First-principles data

We ran PBEsol on a neutral Mo-on-W antisite in NbWMoCo5 (Amm2) (32-atom cell, from the pure elements) and found that its formation energy is 0.0 eV.

We ran r2SCAN on a neutral Sb(i) center in InGaAl3Sb5 (Imm2) (50-atom simulation cell, with respect to the elemental phases) and found that its formation energy is 3.7 eV.